Calculated properties

When the (110) surface plane of sodium beryllium oxide (Na2BeO2) [Ibam] is calculated with r²SCAN, the surface energy is 0.81 J/m2.

When PdSc2O4 [P21/c] is calculated with r²SCAN, the formation energy is -2.85 eV/atom.

When the (110) surface plane of LuScVFe3 intermetallic [P2_13] is calculated with r²SCAN, the surface energy is 2.01 J/m2.

When Al3Si4Sb3 [Pca21] is calculated with r2SCAN+rVV10, the density is 3.64 g/cm³, the energy above competing phases is 58 meV/atom and the cohesive energy is 3.97 eV/atom.

When Fe2Al5 intermetallic [P4/mmm] is calculated with r²SCAN, the density is 4.07 g/cm³, the energy above competing phases is 116 meV/atom, the cohesive energy is 4.02 eV/atom and the states at Fermi level is 0.36 per eV per atom. In experiments on Fe2Al5 (Cmcm), the density is 3.963 g/cm³ (X-ray).

We ran r²SCAN on the (110) surface of Pd2MnIn [Fm-3m] and found that its surface energy is 1.20 J/m2.

When CrS [Fm-3m] is calculated with r²SCAN, the density is 4.33 g/cm³, the energy above competing phases is 2 meV/atom, the cohesive energy is 4.11 eV/atom and the states at Fermi level is 0.38 per eV per atom. In the lab, CrS (monoclinic, C2/c) shows a density of 4.14 g/cm³. In the lab, CrS (phase not stated) shows a cohesive energy of 824 kJ/mol (heats of formation).

We ran r2SCAN+rVV10 on copper hafnium oxide (Cu2HfO4) [I4_1/a] and found that its volume is 10.0 Å³/atom.